Simulation summary

| compound | symmetry | case | theory | mean distance to the nearest neighbour [Å] | distance between the film's outermost nuclei [Å] | shortest distance between two atoms [Å] |
|---|---|---|---|---|---|---|
| AlB2(11-20) surface | P6/mmm, #191 | 4.5 Å film | r2SCAN | 1.905 | 3.311 | 1.650 |